Calculated properties

[rev-vdW-DF2] solid Zr(C13H14)Br2 (C13H14 has SMILES CC(C)(c1ccc[cH-]1)c1ccc[cH-]1), molecular crystal, space group P21/m, Z = 2 in the primitive cell (remark: this method missed its lab check on differences between like compounds; probably too high, as the crystal has no thermal expansion or disorder): ΔS_sub(298 K, 1 bar) = 200 J/(mol K)